Simulation summary

* monoclinic V₃MnIr₆ [P2₁/m], iridium-193 Mössbauer spectra: DFT (r2SCAN) mean isomer shift against Ir metal 0.92 mm/s
* tetragonal Co₂Sc₃B₂N₃ [I4/mmm]: DFT (r2SCAN) volume 10 Å³ per atom
* AgMn3(BO3)4 [R32]: r2SCAN+U net moment 0.5 μB per atom
* orthorhombic CaGe₂S₄ [Pnma]: DFT (r2SCAN) field gradient Vzz (Ca) 1.18 ×10²¹ V/m², field gradient's asymmetry (Ca) 0.16, quadrupole coupling size (Ca) 1.17 MHz, highest NQR line (Ca) 0.250 MHz
* orthorhombic Na₂CuZnF₈ [Cmmm]: DFT (r2SCAN) resistivity times mean free path along worst axis 293 ×10⁻¹⁶ Ω m², spin polarisation of current 100 %
* monoclinic Rb₃Nd₂TbO₆ [C2/m]: DFT (r2SCAN) mean Bader charge (Rb) 0.80 e, mean Bader charge (Nd) 2.11 e, mean Bader charge (Tb) 2.12 e, mean Bader charge (O) -1.46 e
* orthorhombic CrPtB [Cmcm]: DFT (r2SCAN) interband ε2 (3 eV) 17, interband ε2 (5 eV) 8.2
* rhombohedral SrCa₂P [R3̄m]: r2SCAN+rVV10 net moment 0.2 μB per atom
* hexagonal Ti₃NiRh₂Ga₃ [P6̄2m]: DFT (r2SCAN) unscreened plasma energy of free electrons 1.50 eV, least unscreened plasma energy over polarisations 0.81 eV, lowest plasmon 14.06 eV, sunlight absorbed by an opaque piece 42 %, daylight through a 10 nm film 17 %, width of hyperbolic range 0.00 eV
* rhombohedral Ir₃AuBi₈ [R3̄]: r2SCAN+rVV10 plasma frequency 2.86 eV, rms Fermi velocity 3.56 ×10⁵ m/s, resistivity times mean free path 24.6 ×10⁻¹⁶ Ω m², lowest plasma frequency 2.77 eV, highest plasma frequency 3.04 eV, resistivity times mean free path along best axis 23.4 ×10⁻¹⁶ Ω m²
* rhombohedral KAl(CO₃)₂ [R3̄]: hybrid DFT (HSE06) calculated least direct gap 7.15 eV, calculated band gap with spin-orbit coupling 6.78 eV
* Mn5ON4 [Immm]: DFT (r2SCAN) calculated band gap 0.0 eV